First-principles data

Task: estimate the PBEsol+DMFT result for L12 CrPt3 [Pm-3m].
Answer: largest long-lived d-shell local moment in the paramagnetic state 3.365 μB and highest instantaneous on-site magnetic moment of the d electrons 3.645 μB